Computed values

r²SCAN on r²SCAN+rVV10 geometries gives a C atom (bonded to H, N and C; one of 2 alike) of intact adsorbed pyridine on aminated m-HfO2(001) surface with bridging NH2 and bridging OH coverages of 3.8 and 3.8 nm⁻², respectively (0.95 nm⁻² coverage) (remark: the surface is metastable, as it has a lower form) a ground-state Bader charge of C of 0.54 e.

r²SCAN on r²SCAN+rVV10 geometries predicts that a C atom (in C2H5; bonded to 3 H and C) of reacted ZnEt2 (split into C2H5Zn (on O) and C2H5 (on Al)) on bare amorphous Al2O3 (coverage 0.90 per nm²) (remark: one small patch, and a learned potential made the glass; other products may be lower) has a ground-state Bader charge of C of -0.02 e, a q_Bader(C) with the core hole (hole charge included) of -1.10 e and an increase in the adsorbate's Bader electron population with the core hole (an overestimate of the charge transfer) of 0.12.